formula & space group & system & theory & 4-phonon to total scattering rate ratio τ_4ph⁻¹/τ_tot⁻¹ for heat-carrying modes (phonon BTE, r2SCAN+U, 600 K) [%] & Λ50 (r2SCAN+U phonon BTE, 600 K) [nm] \\
\hline
MgV2O4 & I41/a & temperature: 600 & r²SCAN+U & 6.7 & 56.5 \\